First-principles data

Compound	Case	Theory	Remark	Result
uncoated RuO₂(110) substrate	ordered monolayer of the amine C4H11N (R-NH2 → RNH2*, R = butyl), 2.55 × 10¹⁴ molecules/cm², 1 per cell	r2SCAN+rVV10 on rev-vdW-DF2 geometries	not checked against measurements; r2SCAN+rVV10's magnetism here may be an artefact; without spin, though the layer may be magnetic	reaction energy per molecule relative to the uncoated surface and gas-phase molecules (negative = favorable) -2.54 eV
clean rhenium (0001) surface	ordered monolayer of the thiol C12H26S (R-SH → RS* + ½ H2, R = dodecyl), 3.81 × 10¹⁴ molecules/cm², 1 per cell	BEEF-vdW on rev-vdW-DF2 geometries	not checked against measurements	reaction energy per molecule relative to the uncoated surface and gas-phase molecules (negative = favorable) -2.48 eV; work function of the surface without the monolayer 5.24 eV
uncoated AlN(101̄0) substrate	ordered monolayer of the thiol C11H25NS (R-SH → RS* + H*, R = 11-aminoundecyl, H* on a surface anion), 4.32 × 10¹⁴ molecules/cm², 2 per cell	r2SCAN+rVV10 on rev-vdW-DF2 geometries	not checked against measurements	reaction energy per molecule relative to the uncoated surface and gas-phase molecules (negative = favorable) -4.09 eV
bare tetragonal W2N(001), of the β-Mo2N type	ordered monolayer of the phosphonic acid C6H7O3P (R-PO(OH)2 → RPO3H* + ½ H2, R = phenyl), 3.64 molecules per nm², 2 per cell	optB88-vdW on rev-vdW-DF2 geometries	not checked against measurements; the uncoated surface has a lower, rebuilt form	reaction energy per molecule relative to the uncoated surface and gas-phase molecules (negative = favorable) -4.02 eV
clean titanium (0001) surface	ordered monolayer of the amine C12H27N (R-NH2 → RNH2*, R = dodecyl), 4.49 × 10¹⁴ molecules/cm², 1 per cell	r2SCAN+rVV10 on rev-vdW-DF2 geometries	not checked against measurements; r2SCAN+rVV10's magnetism here may be an artefact; without spin, though the layer may be magnetic	reaction energy per molecule relative to the uncoated surface and gas-phase molecules (negative = favorable) -2.16 eV
clean platinum (111) surface	ordered monolayer of the amine C10H6F17N (R-NH2 → RNH2*, R = 1H,1H,2H,2H-perfluorodecyl), 2.5 × 10¹⁴ molecules/cm², 1 per cell	BEEF-vdW on rev-vdW-DF2 geometries	not checked against measurements	reaction energy per molecule relative to the uncoated surface and gas-phase molecules (negative = favorable) -1.67 eV; work function of the surface without the monolayer 5.92 eV
bare tetragonal SrTiO3(001), SrO-ended	ordered monolayer of the amine C10H6F17N (R-NH2 → RNH2*, R = 1H,1H,2H,2H-perfluorodecyl), 1.65 molecules per nm², 1 per cell	r2SCAN+rVV10 on rev-vdW-DF2 geometries	not checked against measurements	reaction energy per molecule relative to the uncoated surface and gas-phase molecules (negative = favorable) -1.66 eV
adsorbate-free α-Al₂O₃(0001)	ordered monolayer of the phosphonic acid C7H9O3P (R-PO(OH)2 → RPO3H* + H*, R = benzyl, H* on a surface anion), 5.11 × 10¹⁴ molecules/cm², 2 per cell	BEEF-vdW on rev-vdW-DF2 geometries	not checked against measurements; protons moved, so the layer isn't quite the equation's product; the molecules pull a cation off the surface, and may etch it	reaction energy per molecule relative to the uncoated surface and gas-phase molecules (negative = favorable) -2.56 eV